DFT results

## CuDySi in P6_3/mmc, no. 194
r²SCAN results
magnetic moment: 1.65 μ_B/atom

## Sn2IrEu in Cmcm, no. 63, (001)-oriented surface, 11.2 Å film
r²SCAN results
magnetic moment: 1.74 μ_B/atom

## Ga2Mn2Si, (0001) slab, about 10 Å thick (on the ordered crystal's own axes)
HSE results
magnetic moment: 1.22 μ_B/atom

## GaCr2V2Se8 in Imm2, no. 44
r²SCAN results
magnetic moment: 0.69 μ_B/atom

## Ni5Fe3Ir6 in Amm2, no. 38
GGA-PBEsol results
magnetic moment: 0.71 μ_B/atom

## L12 NiFe3, (111)-oriented surface, 8.0 Å film
WC results
magnetic moment: 2.05 μ_B/atom

## RuNiCo6Rh4 in P-1, no. 2
LDA results
magnetic moment: 0.80 μ_B/atom

## Y4PdCu2Zn, (11-20) film, about 7 Å thick ({110} on the underlying cubic axes), with Li for the outermost Cu
LDA results
magnetic moment: 0.00 μ_B/atom

## VCo4Ga3 in I4/mmm, (100) surface, 8.0 Å film
GGA-PBEsol results
magnetic moment: 0.00 μ_B/atom

## CaMnRhP2 in I-4m2, (100) surface, 7.9 Å film
GGA-PBEsol results
remark: doubtful
magnetic moment: 0.11 μ_B/atom

## SrLaCoH6 in F-43m, (110) surface, 10.3 Å film
HSE results
magnetic moment: 0.22 μ_B/atom

## NbCrCa2O6 in P2_1/c, no. 14, (010)-oriented surface, 11.0 Å film
GGA-PBEsol results
remark: not the ground state
magnetic moment: 0.30 μ_B/atom

## NiTiP in Pnma, no. 62, (001)-oriented surface, 6.9 Å film
GGA-PBEsol results
magnetic moment: 0.13 μ_B/atom

## Fe5Pd7 in C2/m, (100) surface, 6.6 Å film
r²SCAN results
magnetic moment: 1.55 μ_B/atom

## TiVFeCo in F-43m
GGA-PBEsol results
magnetic moment: 0.42 μ_B/atom

## IrRuCa2O6 in C2/m, no. 12
r²SCAN results
remark: doubtful: the run may have ended in a false, metastable or unconverged electronic or spin state
magnetic moment: 0.19 μ_B/atom